DFT results

Formula	System	Method	Remark	Core-level Mg 2p3/2 binding energy (from the vacuum level of the adsorbate-free surface, calibrated to one measured line) [eV]
bare MgO(100)	surface Mg atom (bonded to 5 O, and to O of the adsorbate; 0.1 Å above the adsorbate-free surface's top heavy atom; one of 2 alike) beside reacted HCOOH (split into CHO2 (on Mg) and H (on O)), coverage 0.71 per nm²	HSE06 ΔSCF on r2SCAN+rVV10 geometries	its calibration, in a metal, may not carry over; other products may be lower	53.89